MeCpH adsorbed on Rh(211) (MeCpH: 1-methylcyclopentadiene) was studied in rev-vdW-DF2, where its minimum adsorbate–surface C–Rh distance equals 2.14 Å and its longest carbon-carbon bond length in the adsorbate equals 1.52 Å.